With Boltzmann equation in r2SCAN, we obtain for AlCuSTe (Cc) a share of the lattice thermal conductivity that is tunnelling between modes at 300 K by the Boltzmann equation in r2SCAN of 1.18 %, a ratio of the best direction's lattice thermal conductivity to the worst's at 300 K by the Boltzmann equation in r2SCAN of 1.31, a lattice thermal conductivity in its worst direction at 300 K by the Boltzmann equation in r2SCAN of 6.11 W/(m K), a mean width of the phonons, as a share of their frequency, at 300 K by the Boltzmann equation in r2SCAN of 2.21 % and a mean lattice thermal conductivity in r2SCAN at 300 K of 6.91 W/(m K).
With r²SCAN, we obtain for BTaW (Cmcm) a volume of 12.8 Å³ per atom.
Calculations on LiMg3Pb2 (Pn-3m) with r²SCAN yield a shear modulus of 17 GPa and a Young's modulus of 44 GPa.
Calculations on CaFe2O4-type calcium gallate with HSEsol yield a calculated least direct gap of 5.38 eV, a density of 5.78 g/cm³ and an energy above competing phases of -1 meV/atom.
Calculations on anti-CdI2-type dititanium oxide with r2SCAN+D4, with independent particles yield a film's extinction coefficient k at 193 nm of 1.54 and a film's refractive index n at 193 nm of 0.85.
Calculations on CsLaS2 (R-3m) with HSE06 yield a calculated least direct gap of 3.57 eV.
Calculations on CsCl-type GaRh with r²SCAN yield a density of 10.59 g/cm³, an energy above competing phases of -59 meV/atom, a cohesive energy of 4.87 eV/atom and a states at Fermi level of 0.30 per eV per atom.
Calculations on potassium tritelluride (Pnma) with perturbation theory (r2SCAN) yield an electronic permittivity, as AMSET was given it of 8.6.